crystal; symmetry; system; method; remark; surface energy [J/m2]
ordered HgSe0.4Te0.6; I-4m2; (100) slab, 9.0 Å film; r2SCAN; -; 0.1
SrGa5; P6/mmm; (11-20) slab, 6.8 Å film; PBEsol; -; 0.7
Mg2Sc3Cu; P4/mmm; (110) slab, 9.2 Å film; LDA; doubtful: it includes the strain energy of another functional's geometry; 1.2
BaAg2Al2; I4/mmm; (100) slab, 6.7 Å film; r2SCAN; -; 0.7
Si2C; I41/amd; (110) surface, 5.7 Å film; r2SCAN; doubtful: the reference from which the result counts may be unsound; 2.2
Pd3NiZn2; Cmmm; (010) surface, 12.7 Å film; r2SCAN; doubtful; 1.5
GeO2; C2/m; (001) surface, 10.6 Å film; PBEsol; -; 0.6
ScHfGe4; Amm2; (010) slab, 3.8 Å film; r²SCAN+SOC; doubtful: it includes the strain energy of another functional's geometry; 1.4
KNaTl2O2; Cm; (010) slab, 7.1 Å film; SOGGA; doubtful: it includes the strain energy of another functional's geometry; 0.3
Pt5Au4; I4/mmm; (100) surface, 8.5 Å film; HSE06; doubtful: it includes the strain energy of another functional's geometry; 1.7
Ca2YAu3; Cmmm; (010) slab, 22.8 Å film; r²SCAN+SOC; -; 0.7
PdTl2F6; Fm-3m; (110) slab, 12.1 Å film; SevenNet-0 (machine-learned potential); -; 0.1
Cd2HgSSe2; Cmc21; (110) surface, 12.8 Å film; rev-vdW-DF2; doubtful: it includes the strain energy of another functional's geometry; 0.3
orthorhombic CaNbO3; -; (100) slab, 11.3 Å film; MS-PBEl; doubtful: it includes the strain energy of another functional's geometry; 1.2
BaB6; Pm-3m; (311) slab, 5.1 Å film; HSE06; doubtful: it includes the strain energy of another functional's geometry; 2.2
ScBi3O6; P2_1/c; (010) slab, 12.3 Å film; SevenNet-l3i5 (machine-learned potential); -; 0.4